Computed values

an O vacancy near the interface of orthorhombic Hf0.5Zr0.5O2(100) on amorphous SiO2, 0.6 Å into the amorphous SiO2 from interface 1, at a site bonded to 1 Hf + 1 Si / TASK (remark: one site in one model; one charge is only metastable; includes a wider rearrangement of the stack; not converged with the cell's size; the same calculation in HSE06 missed its lab check) / transition level above valence band of orthorhombic Hf0.5Zr0.5O2 (+2/+1): 5.52 eV